Compound & Symmetry & Case & Functional & Cell volume per atom [Å³/atom] \\
\hline
HfWO$_4$ & Pmn2$_1$, No. 31 & +1.2% isotropic strain within the (001) plane & PBE & 12 \\